First-principles data

Compound  Symmetry  Functional  Highest polar longitudinal frequency [cm-1]
Ca2LaVN4  Pmn2_1  r²SCAN  810
bismuth(III) sulfide  C2/m  r²SCAN and r²SCAN+rVV10  295